First-principles data

Crystal, Functional, Remark, Result
reaction MoCp2Cl2* + Al(CH3)3* → MoCp2Cl* + Al(CH3)3Cl* on Mo(110), rev-vdW-DF2, "the barrier may be far too high, as the path may not begin at the reactant's lowest pose; DFT didn't follow the whole path", TS Mo···Cl distance (bond cleavage) 2.53 Å; d(Cl–Al) at the transition state for the incipient bond 4.47 Å; TS imaginary mode frequency with a frozen slab (absolute value) 13 cm^-1; ZPE correction to the forward barrier 0.03 eV
MoNCl2* decomposition to MoNCl* + Cl* over Mo/N-terminated β-Mo2N(001), rev-vdW-DF2, -, TS Mo···Cl distance (bond cleavage) 3.17 Å; TS imaginary mode frequency with a frozen slab (absolute value) 68 cm^-1; transition-state net Bader charge of the adsorbate -1.25 e; ZPE correction to the forward barrier -0.02 eV